DFT results

Compound, Space group, Functional, Result
CoInZrS₃, Cmcm, DFT (r2SCAN), Co-site V_zz 3.14 ×10²¹ V/m²; Co quadrupolar asymmetry parameter η_Q 0.18; absolute value of the nuclear quadrupole coupling constant of cobalt 31.9 MHz; maximum cobalt nuclear quadrupole resonance (NQR) frequency 6.81 MHz; In-site V_zz -1.86 ×10²¹ V/m²; In quadrupolar asymmetry parameter η_Q 0.33
Fr3OI, P63/mmc, r2SCAN+rVV10, Fr-site V_zz 17.0 ×10²¹ V/m²; Fr quadrupolar asymmetry parameter η_Q 0.29; O-site V_zz -1.33 ×10²¹ V/m²; O quadrupolar asymmetry parameter η_Q 0.00; absolute value of the nuclear quadrupole coupling constant of oxygen 0.820 MHz; maximum oxygen nuclear quadrupole resonance (NQR) frequency 0.246 MHz
Ba₂YMoO₆, P2₁/c, r2SCAN+U, Ba-site V_zz 2.34 ×10²¹ V/m²; Ba quadrupolar asymmetry parameter η_Q 0.22; absolute value of the nuclear quadrupole coupling constant of barium 13.4 MHz; maximum barium nuclear quadrupole resonance (NQR) frequency 6.74 MHz; Y-site V_zz 5.58 ×10²¹ V/m²; Y quadrupolar asymmetry parameter η_Q 0.45
double perovskite Nd₂NiMnO₆, -, r2SCAN+U, Ni-site V_zz -0.39 ×10²¹ V/m²; Ni quadrupolar asymmetry parameter η_Q 0.89; absolute value of the nuclear quadrupole coupling constant of nickel 1.53 MHz; maximum nickel nuclear quadrupole resonance (NQR) frequency 0.858 MHz; Mn-site V_zz 0.43 ×10²¹ V/m²; Mn quadrupolar asymmetry parameter η_Q 0.67
YPt₂ZnAl, I4̄m2, DFT (r2SCAN), Al-site V_zz -1.00 ×10²¹ V/m²; Al quadrupolar asymmetry parameter η_Q 0.00; absolute value of the nuclear quadrupole coupling constant of aluminum 3.53 MHz; maximum aluminum nuclear quadrupole resonance (NQR) frequency 1.06 MHz
CaAcInBr6, P-31c, r2SCAN+rVV10, Ca-site V_zz 0.051 ×10²¹ V/m²; Ca quadrupolar asymmetry parameter η_Q 0.00; absolute value of the nuclear quadrupole coupling constant of calcium 0.050 MHz; maximum calcium nuclear quadrupole resonance (NQR) frequency 0.011 MHz; In-site V_zz 0.92 ×10²¹ V/m²; In quadrupolar asymmetry parameter η_Q 0.00
TlAuPuTe3, Cmcm, r2SCAN+rVV10, Tl-site V_zz -3.10 ×10²¹ V/m²; Tl quadrupolar asymmetry parameter η_Q 0.30
Zr2Te, C2/m, DFT (r2SCAN), Te-site V_zz 5.46 ×10²¹ V/m²; Te quadrupolar asymmetry parameter η_Q 0.31
Sr₂AgCl₆, P2₁/c, r2SCAN+rVV10, Ag-site V_zz -9.16 ×10²¹ V/m²; Ag quadrupolar asymmetry parameter η_Q 0.19; Sr-site V_zz -2.80 ×10²¹ V/m²; Sr quadrupolar asymmetry parameter η_Q 0.80; absolute value of the nuclear quadrupole coupling constant of strontium 20.7 MHz; maximum strontium nuclear quadrupole resonance (NQR) frequency 3.26 MHz
Co₃PdGa₄, Pmmm, DFT (r2SCAN), Pd-site V_zz 1.17 ×10²¹ V/m²; Pd quadrupolar asymmetry parameter η_Q 0.06; absolute value of the nuclear quadrupole coupling constant of palladium 18.7 MHz; maximum palladium nuclear quadrupole resonance (NQR) frequency 5.62 MHz
Li₃ReH₆, Cmc2₁, DFT (r2SCAN), Re-site V_zz 16.4 ×10²¹ V/m²; Re quadrupolar asymmetry parameter η_Q 0.67; absolute value of the nuclear quadrupole coupling constant of rhenium 767 MHz; maximum rhenium nuclear quadrupole resonance (NQR) frequency 215 MHz
RbAg₂HfF₈, C2/m, DFT (r2SCAN), Hf-site V_zz -6.86 ×10²¹ V/m²; Hf quadrupolar asymmetry parameter η_Q 0.45; absolute value of the nuclear quadrupole coupling constant of hafnium 559 MHz; maximum hafnium nuclear quadrupole resonance (NQR) frequency 117 MHz
NaAg₂ScBr₆, R3, r2SCAN+rVV10, Na-site V_zz 0.016 ×10²¹ V/m²; Na quadrupolar asymmetry parameter η_Q 0.00; absolute value of the nuclear quadrupole coupling constant of sodium 0.040 MHz; maximum sodium nuclear quadrupole resonance (NQR) frequency 0.020 MHz; Sc-site V_zz -0.043 ×10²¹ V/m²; Sc quadrupolar asymmetry parameter η_Q 0.00
PdPt₃Si₄, Pm, DFT (r2SCAN), Pd-site V_zz 3.21 ×10²¹ V/m²; Pd quadrupolar asymmetry parameter η_Q 0.50; absolute value of the nuclear quadrupole coupling constant of palladium 51.3 MHz; maximum palladium nuclear quadrupole resonance (NQR) frequency 14.7 MHz
CaAgGa, C2/m, DFT (r2SCAN), Ga-site V_zz 5.09 ×10²¹ V/m²; Ga quadrupolar asymmetry parameter η_Q 0.29; absolute value of the nuclear quadrupole coupling constant of gallium 21.0 MHz; maximum gallium nuclear quadrupole resonance (NQR) frequency 10.7 MHz
Sr₃Ir₄Zn₄, I4̄3m, DFT (r2SCAN), Sr-site V_zz -10.0 ×10²¹ V/m²; Sr quadrupolar asymmetry parameter η_Q 0.00; absolute value of the nuclear quadrupole coupling constant of strontium 73.8 MHz; maximum strontium nuclear quadrupole resonance (NQR) frequency 12.3 MHz; Zn-site V_zz -9.33 ×10²¹ V/m²; Zn quadrupolar asymmetry parameter η_Q 0.00